Computed values

MnS (Cmc21)
functional: optPBE-vdW
maximum local spin moment: 3.870 μB
experiment: MnS (α, Fm-3m): ordered moment 5 μB (for Mn, 4.2 K)

VMg5O6 (C2/m, #12)
functional: r2SCAN+D3(BJ)-ATM
maximum local spin moment: 2.374 μB